Task: estimate the r²SCAN+rVV10 result for rhombohedral In1 Se3 Y1 [No. 160].
Answer: elastic constant C11 81.3 GPa, elastic constant C12 28.1 GPa, elastic constant C13 17.6 GPa, elastic constant C33 47.7 GPa, elastic constant C44 13.1 GPa and elastic constant C14 5.5 GPa

Q: What does r2SCAN give for monoclinic Nb1 O6 Sr2 Y1 [No. 12]?
A: The elastic constant C46 is -6.3 GPa.